| Crystal | Symmetry | Theory | Result |
|---|---|---|---|
| TiW2Cr | F-43m | r2SCAN | minimum titanium–tungsten bond distance d_min 2.69 Å; minimum tungsten–chromium bond distance d_min 2.69 Å |
| C13H10ClNO2 | P1 | r2SCAN+rVV10 | minimum carbon–hydrogen bond distance d_min 1.08 Å; minimum carbon–oxygen bond distance d_min 1.22 Å; C–C nearest-neighbor distance 1.35 Å; minimum carbon–nitrogen bond distance d_min 1.38 Å; minimum carbon–chlorine bond distance d_min 1.74 Å |